First-principles data

formula & symmetry & functional & length of lattice vector a [angstrom] \\
\hline
cubic Ti3Ru & Fm-3m & r²SCAN & 6.314 \\